Calculations on P4/mmm TiAl(110) on Cmcm Sr2Ta2O7(010) with r²SCAN+rVV10 (remark: this method failed a lab check: work of separation) yield an ideal work of separation of 1.38 J m⁻². With r²SCAN, we obtain for Ti<sub>2</sub>GaGe<sub>3</sub> [Amm2] a heat of formation of -0.45 eV/atom. With r²SCAN+rVV10, we obtain for platinum (111)/ML zirconium diselenide (remark: the sheet didn't stay whole) an unrelaxed W<sub>sep</sub> of 1.37 J m⁻², an interface distance d of 2.42 angstrom, a work function Φ of the contact of 5.83 eV and a shift of the vacuum level caused by the 2D overlayer of -0.710 eV. Calculations on HgCdTe<sub>2</sub> (001) [zincblende (100)] grown on magnesium tantalate (100) with r²SCAN+rVV10 yield an ideal work of separation of 0.420 J m⁻², a shortest interatomic distance across the interface of 2.94 angstrom and an interface dipole barrier of -0.567 eV. Calculations on amorphous Ta0.6Si0.4O2.3 on 4H-SiC with dielectric-dependent PBE0 (remark: a learned potential made the glass) yield a calculated forbidden gap width of the dielectric of 6.38 eV. Calculations on the AuBi/amorphous zirconia interface with r²SCAN (remark: a learned potential made the glass) yield a work function Φ of the detached electrode of 4.08 eV and a rigid work of separation of 0.183 J m⁻². With r²SCAN with HSE06 band edges, we obtain for IrSc on amorphous HfO2 (remark: a learned potential made the glass; doubtful) a barrier height Φ<sub>Bp</sub> of 4.22 eV. Calculations on AlGaAs<sub>2</sub> (100) [zincblende (110)] covered by tetragonal lead titanate (100), coincidence cell 2 with r²SCAN+rVV10 with HSE06 band edges yield a ΔE<sub>v</sub> (PbTiO<sub>3</sub> relative to AlGaAs<sub>2</sub>) of -1.85 eV and a ΔE<sub>c</sub> (PbTiO<sub>3</sub> relative to AlGaAs<sub>2</sub>) of -0.745 eV. Calculations on ditellurium pentoxide (001) covered by rhombohedral molybdenum disulfide (0001) with r²SCAN+rVV10 with HSE06 band edges yield a ΔE<sub>v</sub> (MoS<sub>2</sub> relative to Te<sub>2</sub>O<sub>5</sub>) of 2.58 eV and a ΔE<sub>c</sub> (MoS<sub>2</sub> relative to Te<sub>2</sub>O<sub>5</sub>) of 0.655 eV. With r²SCAN+rVV10 with HSE06 band edges, we obtain for monolayer MoSeTe stacked on monolayer HfSSe (remark: unreliable, as it has next to no gap; this method failed a lab check: barrier for holes) a ΔE<sub>v</sub> (HfSSe relative to MoSeTe) of -1.11 eV. With r²SCAN+rVV10 with HSE06 band edges, we obtain for GST124 (0001) covered by lead selenide (111) a ΔE<sub>v</sub> (PbSe relative to GeSb<sub>2</sub>Te<sub>4</sub>) of 0.391 eV and a ΔE<sub>c</sub> (PbSe relative to GeSb<sub>2</sub>Te<sub>4</sub>) of 0.474 eV. Calculations on copper cadmium germanium sulfide (010) covered by platinum(II) sulfide (110), coincidence cell 2 with r²SCAN+rVV10 with HSE06 band edges yield a ΔE<sub>v</sub> (PtS relative to Cu<sub>2</sub>CdGeS<sub>4</sub>) of 0.561 eV and a ΔE<sub>c</sub> (PtS relative to Cu<sub>2</sub>CdGeS<sub>4</sub>) of 0.430 eV. With r²SCAN+rVV10 with HSE06 band edges, we obtain for the arsenic (0001)/magnesium germanium phosphide (101) interface, coincidence cell 2 (remark: this method failed a lab check: a barrier's change between two metals on one substrate) a barrier height Φ<sub>Bn</sub> of 1.23 eV and a barrier height Φ<sub>Bp</sub> of 0.859 eV. With r²SCAN+rVV10, we obtain for SrAg<sub>5</sub> (0001) grown on trinickel silicide (111) an ideal work of separation of 2.55 J m⁻², a shortest interatomic distance across the interface of 2.49 angstrom and a contact potential difference V<sub>CPD</sub> of -1.47 eV. With r²SCAN+rVV10, we obtain for manganese antimonide (10-10) grown on barium calcium tungstate (112) a shortest interatomic distance across the interface of 2.06 angstrom and an interface dipole barrier of 1.49 eV. With r²SCAN+rVV10, we obtain for aluminum antimonide (100) grown on iron diarsenide (101) an ideal work of separation of 2.06 J m⁻², a shortest interatomic distance across the interface of 2.46 angstrom and an interface dipole barrier of 0.496 eV.